Computed values

Mo on the Al site at the Σ3 (111)[11̄0] symmetric tilt grain boundary of CsCl-type RuAl, 1.62 solute atoms/nm² | r²SCAN + Landauer transport (remark: this method missed its lab check on pure metals' clean boundaries; the solute hardly binds there; the solute's site lies off the boundary plane; may not be converged) | added area-specific resistance vs. the undoped boundary -0.080 fΩ m² | specific resistance 1.43 fΩ m² | mean electron reflection probability 66.5 % | area-normalized Landauer conductance 0.4656 ×10¹⁵ S/m²
Mg at the Σ3 (112)[11̄0] symmetric tilt grain boundary (coherent twin) in bcc W, replacing W, 8.13 solute atoms per nm² | r²SCAN + Landauer transport (remark: this method missed its lab check on pure metals' clean boundaries; the functionals differ widely on the added resistance; may not be converged) | added area-specific resistance vs. the undoped boundary 0.629 fΩ m² | specific resistance 1.62 fΩ m² | mean electron reflection probability 57.6 % | area-normalized Landauer conductance 0.3547 ×10¹⁵ S/m²
hcp Ru (202̄1)[12̄10] symmetrical tilt grain boundary containing Cl, replacing Ru, 4.18 solute atoms per nm² | r²SCAN + Landauer transport (remark: this method missed its lab check on pure metals' clean boundaries; the solute changed the boundary's structure; may not be converged) | added area-specific resistance vs. the undoped boundary 0.236 fΩ m² | specific resistance 0.702 fΩ m² | mean electron reflection probability 51.3 % | area-normalized Landauer conductance 0.7305 ×10¹⁵ S/m²
Zn at the Σ3(111)[11̄0] symmetric tilt CTB of fcc Ir, replacing Ir, 3.12 solute atoms per nm² | PBEsol + Landauer transport (remark: the same calculation in r2SCAN missed its lab check on pure metals' clean boundaries; may not be converged) | added area-specific resistance vs. the undoped boundary 0.253 fΩ m² | specific resistance 0.349 fΩ m² | mean electron reflection probability 40.0 % | area-normalized Landauer conductance 1.147 ×10¹⁵ S/m²
substitutional Mo (Si site) at the (101) twin boundary of NiSi in the MnP structure, 0.99 solute atoms/nm² | PBEsol + Landauer transport (remark: the same calculation in r2SCAN missed its lab check on pure metals' clean boundaries; a lower structure may exist; may not be converged) | added area-specific resistance vs. the undoped boundary 0.25 fΩ m² | specific resistance 1.85 fΩ m² | mean electron reflection probability 53.9 % | area-normalized Landauer conductance 0.2910 ×10¹⁵ S/m²
substitutional Mg on the Cu sublattice at the (211) twin boundary of θ-CuAl₂, 2.71 solute atoms/nm² | LAK + Landauer transport (remark: the same calculation in r2SCAN missed its lab check on pure metals' clean boundaries; may include another fault beside the boundary; a lower, rearranged form isn't counted; may not be converged) | added area-specific resistance vs. the undoped boundary 0.067 fΩ m² | specific resistance 1.01 fΩ m² | mean electron reflection probability 48.6 % | area-normalized Landauer conductance 0.4790 ×10¹⁵ S/m²
B at the Σ3 (112)[1-10] symmetric tilt grain boundary in fcc Cu, interstitial, 3.19 solute atoms per nm² | PBEsol + Landauer transport (remark: the same calculation in r2SCAN missed its lab check on pure metals' clean boundaries; the solute changed the boundary's structure; may not be converged) | added area-specific resistance vs. the undoped boundary 0.146 fΩ m² | specific resistance 0.250 fΩ m² | mean electron reflection probability 22.0 % | area-normalized Landauer conductance 0.8800 ×10¹⁵ S/m²